First-principles data

We ran HSE06 on a Si-on-C antisite in 3C-SiC [F-43m] (3C polytype, charge +1, spin 1/2, about Cs symmetry, nucleus: Si with 3 C at 1.87 to 1.88 Å and 1 Si at 2.16 Å, 2.16 Å from the atom with the most spin) (remark: the isotropic part lacks core polarization) and found that its Si-29 contact hyperfine constant is 9.36 MHz and its anisotropic ²⁹Si hyperfine constant b (A∥ = a + 2b) is -1.19 MHz.
We ran r2SCAN on C11b WSi<sub>2</sub> with Ta substituted on W sites at the (114)[1-10] symmetric tilt grain boundary (optimal segregation site, A = 0.82 nm² per solute atom) and found that its shortest Ta-Si distance from the solute is 2.57 Å, its shortest Ta-W distance from the solute is 3.00 Å, its Ta solute charge from Bader analysis is 1.00 e and its Voronoi volume of the Ta solute is 14.7 Å³.
We ran LAK on r²SCAN geometries on an O atom (bonded to 3 Ga; 3.46 Å from the defect) at an O vacancy holding one H (charge -1; as H on metal; the missing O was bonded to 1 In and 2 Ga; nearest metals Ga at 2.0 Å, Ga at 2.2 Å, In at 2.3 Å, In at 2.8 Å and In at 3.5 Å) in In-Ga-O in the amorphous phase (In:Ga at. ratio 1:1) (remark: such values missed their lab check; a learned potential made the glass; metals trap two of the electrons, and in HSE06 such forms are almost never as stable as charge +1; includes a lasting rearrangement of the glass) and found that its electric quadrupole coupling constant C_Q of the O-17 nucleus is 4.02 MHz.
When bilayer MoSSe along the AbA BcB → AbA CaC sliding path (bottom layer Se-Mo-S, top layer S-Mo-Se, read upward) (biaxially strained by -2%, stacking written from the bottom layer up, anion sites capitalized) is calculated with r²SCAN+rVV10 (remark: not checked against measurements), the shear DW energy (FK model) is 0.964 eV/nm, the energy per unit length of a tensile strain soliton (FK model) is 1.553 eV/nm and the tensile domain wall width (Frenkel-Kontorova model) is 6.88 nm.
We ran r2SCAN on substitutional S on the O site adjacent to substitutional Mg on the Hf site in monoclinic HfO<sub>2</sub> [P2<sub>1</sub>/c] (q = +2, 3-fold coordinated O site, host O–Hf bond lengths 2.04–2.14 Å) (remark: such values missed their lab check, which had only other elements; the frozen core may make Hf's shifts 10 to 20% too large) and found that its Hf 4f binding energy shift relative to defect-free bulk in the initial-state approximation (single atom 3.2 Å from the defect centre) is 0.55 eV, its Hf 4f binding energy shift from the defect-free crystal in the initial-state approximation, for one atom 3.6 Å from the defect centre (lower value of 2 site types at this distance) is 0.28 eV and its initial-state Hf 4f core-level binding energy shift relative to the pristine crystal for an atom 3.6 Å from the defect center (higher value of 2 inequivalent site types at that distance) is 0.68 eV.
We ran PBEsol ΔSCF on r²SCAN geometries on Na in an interstitial position adjacent to substitutional Sn on the Si site in α-quartz SiO<sub>2</sub> [P3<sub>2</sub>21] (charge +1, atom: O with 1 Si at 1.63 Å, 1 Sn at 1.94 Å and 1 Na at 2.36 Å, 1.9 Å from the defect) (remark: such values missed their lab check) and found that its O 1s BE shift vs. pristine crystal is 0.60 eV.
When the post-reaction complex of the gas-phase protolysis NbH<sub>3</sub>Cl<sub>2</sub> + H<sub>2</sub> → NbH<sub>4</sub>Cl + HCl (calculated as a singlet) is calculated with ωB97X-D3(BJ), the Nb–Cl distance (bond broken in the reaction) is 2.61 Å, the Mayer bond index of the Nb-Cl bond that the reaction cleaves is 0.39, the H···H separation for the bond broken by the reaction is 2.62 Å, the Mayer bond index of the scissile H–H bond is 0.00, the separation of the niobium and hydrogen atoms between which the reaction forms a bond is 1.75 Å and the MBO(Nb–H) for the bond formed during the reaction is 0.97.
When Al-doped tetragonal (P42/nmc) ZrO<sub>2</sub> with Al on 12.5% of cation sites and compensating vacancies on 3.12% of O sites (Zr<sub>28</sub>Al<sub>4</sub>O<sub>62</sub> SQS supercell, one configuration, matched to the polar phase's (111) plane at -2% biaxial strain, own lowest-energy orientation) is calculated with r2SCAN (remark: the same calculation in r2SCAN+rVV10 missed its lab check; the tetragonal cell is distorted, and is tetragonal only on average), the energy relative to the antipolar Pbca film is -89.0 meV per formula unit.
When a missing O atom adjacent to substitutional S on the O site in hafnon (HfSiO<sub>4</sub>) (in the most stable geometry along its diffusion pathway) is calculated with PBEsol (remark: not checked against measurements), the lowest eigenvalue of the elastic dipole tensor in charge state +2, with the Fermi level at the VBM (positive for lattice expansion) is 2.9 eV, the intermediate principal value of the elastic dipole tensor (positive = expansive) for charge state +2, Fermi level at the VBM is 11.8 eV and the elastic dipole tensor, max. principal value (q = +2, E<sub>F</sub> at VBM, > 0 for expansion) is 19.2 eV.
When the reaction In(CH3)3(g) → In(CH3)2* + CH3* (dissociative adsorption; In(CH3)2 goes to the Ge rest atom and CH3 to the Ge adatom) at an adatom and the nearest rest atom (bare Ge and bare Ge) on 2×2 adatom structure of clean Ge(111) (surface supercell of 1.66 nm²) is calculated with r²SCAN+rVV10, the new In-Ge bond length in the product is 2.63 Å and the new C-Ge bond length in the product is 1.98 Å.
When an O atom (bonded to 3 Ga; to 2 Ga and 1 Zn without the defect; 2.02 Å from the defect) at an O vacancy holding one H (charge +1; as H on metal; the missing O was bonded to 2 Ga and 1 Zn; nearest metals Ga at 1.6 Å, Zn at 1.9 Å, Ga at 2.1 Å, Zn at 3.4 Å and Zn at 3.7 Å) in Ga-Zn-O in the amorphous phase (Ga:Zn at. ratio 2:1) is calculated with r2SCAN (remark: such values missed their lab check; a learned potential made the glass), the electric quadrupole coupling constant C_Q of the O-17 nucleus is 5.29 MHz and the η<sub>Q</sub> is 0.19.
When a Zn atom (bonded to 4 O at 1.95 to 2.03 Å) in In-Zn-O in the amorphous phase (In:Zn at. ratio 1:5) (non-defective cell, melt-quench realization 6) is calculated with HSE06 on r²SCAN geometries (remark: such values missed their lab check; a learned potential made the glass), the ⁶⁷Zn NQCC (C_Q) is 13.9 MHz.